{"compound": "LaZnGa2", "space_group": "Cmcm", "method": "r²SCAN", "plasma frequency [eV]": 4.24, "v_F,rms [×10⁵ m/s]": 6.19, "ρλ [×10⁻¹⁶ Ω m²]": 18.2, "minimum unscreened plasma frequency [eV]": 3.55, "maximum Drude plasma frequency [eV]": 4.65, "ρλ product along the best axis [×10⁻¹⁶ Ω m²]": 14.3}
{"compound": "Ag2BiTe3", "space_group": "Cmcm", "method": "r²SCAN+rVV10", "reflectance at a wavelength of 450 nm [%]": 58, "reflectance at a wavelength of 550 nm [%]": 57, "reflectance at a wavelength of 633 nm [%]": 58, "reflectance at a wavelength of 650 nm [%]": 58}